DD-RSH-CAM predicts that the Ag_Si defect in hafnon (hafnium orthosilicate) has a shortest Ag–O separation, defect charge -3 of 1.98 angstrom and a silver displacement from the lattice site in the -3 charge state of 0.83 angstrom.